Compound, Space group, Theory, Remark, Wulff area ratio A_{hkl}/A_total for the dominant form [%]
La5AsS4, I4/mmm, r2SCAN+rVV10, 100% if the elements aren't told apart, 67
Ga2BiSb, "I-42d, tetragonal", PBEsol, 51% if the elements aren't told apart, 32
Fe3Co, "P4/mmm, tetragonal", r2SCAN, 38% if the elements aren't told apart, 25
CaAgF5, "P-1, triclinic", r2SCAN, -, 22
LiSc2Te3, Immm, r2SCAN, 84% if the elements aren't told apart, 60
Fe13Zn3, "Amm2, orthorhombic", r2SCAN, 40% if the elements aren't told apart, 33
MgCoNi, "Amm2, orthorhombic", r2SCAN, 40% if the elements aren't told apart, 27
Cu2AlSe3, "Cc, monoclinic", r2SCAN+rVV10, 34% if the elements aren't told apart, 20